Task: estimate the r2SCAN ΔSCF result for a Ga atom (neighbours O at 1.83, 1.91, 1.93, 1.96 and 2.16 Å; nearest metal In at 3.13 Å; 2.69 Å from the defect) at interstitial H (charge +1; as a hydroxyl; nearest metals In at 2.6 Å, Ga at 2.6 Å, Ga at 2.7 Å, In at 2.9 Å and In at 2.9 Å) in amorphous In-Ga oxide (In:Ga = 3:1) (remark: not checked against measurements; a learned potential made the glass; without the cell's charged background, about 0.2 eV higher per unit of positive charge).
Answer: Ga 2p core-level binding energy shift relative to the Ga average in the defect-free film 0.12 eV

Q: What does r2SCAN ΔSCF give for a Ru interstitial defect in gallium nitride GaN (charge 0, atom: Ga with 3 N at 1.89 to 2.16 Å and 1 Ru at 2.25 Å, 2.2 Å from the defect) (remark: such values missed their lab check, which had only other elements; the ground state's spin is unsure)?
A: The ΔBE(Ga 2p) vs. defect-free bulk is -0.19 eV, the Ga 2p initial-state CLS vs. defect-free bulk is 0.19 eV and the final-state contribution to the Ga 2p core-level shift relative to the perfect crystal is -0.38 eV.

Task: estimate the r2SCAN ΔSCF result for a Ga atom (neighbours O at 1.82, 1.84, 1.88 and 1.88 Å; nearest metal Ga at 3.08 Å) in a-InGaZnO₄ obtained at a quenching rate of 3 K ps⁻¹ (non-defective cell, melt-quench realization 6) (remark: not checked against measurements; a learned potential made the glass).
Answer: Ga 2p core-level binding energy shift relative to the Ga average in the defect-free film 0.14 eV

Q: What does HSE06 ΔSCF on r2SCAN geometries give for a Ga atom (neighbours O at 1.83, 1.83, 1.85 and 1.85 Å; nearest metal Ga at 3.09 Å) in amorphous ternary oxide containing indium and gallium in a mole ratio of 1 to 1 (non-defective cell, melt-quench realization 5) (remark: not checked against measurements; a learned potential made the glass)?
A: The Ga 2p core-level binding energy shift relative to the Ga average in the defect-free film is -0.04 eV.

Task: estimate the LAK ΔSCF on r2SCAN geometries result for a Ga atom (neighbours O at 1.79, 1.86, 1.87 and 1.91 Å; nearest metal Ga at 3.20 Å; 2.1 Å from the defect) at an O vacancy (charge +2; the missing O was bonded to 3 Ga; nearest metals Ga at 1.9 Å, Ga at 2.1 Å, Ga at 2.4 Å, Ga at 3.1 Å and In at 3.3 Å) in amorphous ternary oxide containing indium and gallium in a mole ratio of 1 to 2 (remark: not checked against measurements; a learned potential made the glass; without the cell's charged background, about 0.2 eV higher per unit of positive charge).
Answer: Ga 2p core-level binding energy shift relative to the Ga average in the defect-free film 0.19 eV

Q: What does r2SCAN ΔSCF give for the nearest metal to an H on metal at an O vacancy holding one H (charge -1; with two electrons trapped on metals) in amorphous In-Ga-Zn oxide (In:Ga:Zn = 3:1:1) (remark: not checked against measurements; a learned potential made the glass; without the cell's charged background, about 0.2 eV higher per unit of positive charge; most sites may ionize in a larger cell; some sites include a lasting rearrangement of the glass; most sites are probably less stable than at charge +1)?
A: The avg. ΔBE(Ga 2p) (5 Ga sites, vs. mean Ga BE of the defect-free film) is -0.23 eV, the lowest Ga 2p chemical shift from the mean gallium binding energy in the defect-free film (5 sites where the atom is gallium) is -0.61 eV, the shift in Ga 2p core-electron binding energy (ΔCEBE) from the Ga average of the film without defects, maximum of 5 gallium sites is 0.10 eV, the avg. ΔBE(In 3d) (11 In sites, vs. mean In BE of the defect-free film) is -0.02 eV, the lowest In 3d chemical shift from the mean indium binding energy in the defect-free film (11 sites where the atom is indium) is -0.28 eV and the shift in In 3d core-electron binding energy (ΔCEBE) from the In average of the film without defects, maximum of 11 indium sites is 0.30 eV.

Q: What does PBEsol ΔSCF on HSE06 geometries give for a Ga atom (bonded to 4 O at 1.78 to 2.08 Å; 4.5 Å from the defect's centre; 1.2 Å into the β-Ga2O3 from the interface) at interstitial H (charge +1; 0.3 Å into the β-Ga2O3 from the interface) in a stack of amorphous SiO₂ layer on beta-Ga₂O₃(2̄01) (remark: atoms' shifts narrowly missed their lab check; one small model of the interface; a lower structure may be missing)?
A: The Ga 2p BE shift vs. the same atom without the defect is 0.38 eV, the initial-state component of the Ga 2p CLS vs. the same atom in the defect-free cell is 0.40 eV and the final-state contribution to the Ga 2p core-level shift relative to the same atom without the defect is -0.02 eV.

Q: What does r2SCAN ΔSCF give for a Ga atom (with a share of the trapped electrons; neighbours O at 1.88, 1.92 and 2.06 Å; nearest metal Ga at 2.47 Å; 1.7 Å from the defect) at an O vacancy holding one H (charge -1; as H on metal; the missing O was bonded to 2 Ga and 1 Zn; nearest metals Ga at 1.3 Å, Ga at 1.7 Å, Zn at 2.1 Å, Ga at 3.0 Å and Ga at 3.5 Å) in amorphous oxide with a metal composition of In:Ga:Zn = 1:4:1 (remark: not checked against measurements; a learned potential made the glass; metals trap two of the electrons, and in HSE06 such forms are almost never as stable as charge +1; without the cell's charged background, about 0.2 eV higher per unit of positive charge)?
A: The Ga 2p core-level binding energy shift relative to the Ga average in the defect-free film is -0.60 eV.

Task: estimate the HSE06 ΔSCF result for a Ga atom (bonded to 3 O at 1.83 to 1.89 Å and 1 N at 1.91 Å; bonded to the added N; 2.7 Å into the amorphous InGaZnO4 from the interface) at an O vacancy with added N (charge 0; spin moment 1 μB; 1.3 Å into the amorphous InGaZnO4 from the interface) in a stack of amorphous SiO₂ film on amorphous InGaZnO₄ (remark: atoms' shifts narrowly missed their lab check; one small model of the interface; the mean of any spin-split line).
Answer: ΔE_B(Ga 2p) referenced to the average line position inside the a-InGaZnO₄ layer without the defect -0.26 eV

Task: estimate the HSE06 ΔSCF on r2SCAN geometries result for a Ga atom (neighbours O at 1.83, 1.83, 1.85 and 1.89 Å; nearest metal Ga at 2.85 Å; 3.35 Å from the defect) at interstitial H (charge +1; as a hydroxyl; nearest metals Zn at 2.4 Å, Ga at 2.5 Å, Ga at 2.8 Å, Ga at 2.8 Å and Ga at 2.9 Å) in amorphous ternary oxide containing gallium and zinc in a mole ratio of 2 to 1 (remark: not checked against measurements; a learned potential made the glass; includes a lasting rearrangement of the glass; without the cell's charged background, about 0.2 eV higher per unit of positive charge).
Answer: Ga 2p core-level binding energy shift relative to the Ga average in the defect-free film 0.30 eV